DFT results

According to GGA-PBEsol, a Nb substitutional on Ta (Nb_Ta) in HfTaVSi6 in P2 (1/4 substitution) has a DOS within ~0.4 eV of EF of 0.295 states/eV per atom.

At the PBEsol+DMFT level, the (001) surface of ZrPdIn2 in Cmcm (6.9 Å film) shows a maximum dynamically screened moment of a d shell in the paramagnetic state of 0.015 μ_B, a highest instantaneous on-site magnetic moment of the d electrons of 0.724 μ_B and a quasiparticle mass enhancement 1/Z of 1.006.

At the rVV10 level, a neutral Zr-on-Ta antisite (ZrTa) (site 2 of 2) in ZrTa3C4 in I4/mmm (40-site supercell, all Δμ = 0 relative to the elemental phases) (remark: doubtful: it includes the strain energy of another functional's geometry) shows a formation enthalpy of -0.69 eV.

At the HSE06 hybrid DFT level, Ca2RhAgN in P4/mmm shows an average volume per atom of 19.4 A^3/atom.